BaSrRu2Si2 (P4mm) by r2SCAN+rVV10 -> mean atomic volume 27 Å^3/atom
GeSiO4 (P3121), Al on Si's site by DD-RSH-CAM (remark: further charges may be stable) -> acceptor ionization energy (0/−1) 3.51 eV, (0/−1) thermodynamic transition level below the conduction band edge 5.82 eV
BiO4Y (P2/c), oxygen monovacancy (VO), 4g site at fractional coordinates 0.25, 0.45, 0.98, in equilibrium with the competing phases the host would decompose into by r2SCAN with HSE06 band edges -> defect formation enthalpy with the Fermi energy at midgap -0.02 eV
beta-gallium sesquioxide (C2/m), sulfur–vacancy complex (SO–VGa) by r²SCAN (remark: S_O–v_Ga(+3) can rearrange into a lower defect; S_O–v_Ga can rearrange into a lower defect) -> (+3/0) thermodynamic transition level above the valence band edge 1.54 eV
O12W2Y5 (C2/m) by r2SCAN+U -> W–O nearest-neighbor distance 1.93 Å, Y–O nearest-neighbor distance 2.21 Å
NO2Ti6(10-10) (P-31m), top layer Ti2O, then Ti2N by r²SCAN -> change in distance of the outermost Ti atoms from the slab midplane on relaxation -0.13 Å, change in distance of the outermost O atoms from the slab midplane on relaxation -0.03 Å
alpha-Al2O3 (R-3c), Ge on Al's site next to Ti on Al's site by HSE (remark: some electrons of Ge_Al–Ti_Al(-3) may be the host's own) -> complex binding energy (Ge_Al[−2] + Ti_Al[−1] → (Ge_Al-Ti_Al)[−3], energy released on pairing) -0.33 eV
Sb2SrZn2 (P-3m1), antimony monovacancy (VSb) by r2SCAN+rVV10 with HSE06 band edges (remark: further charges may be stable) -> (+1/0) thermodynamic transition level above the valence band edge 0.37 eV, donor ionization energy (+1/0) 0.01 eV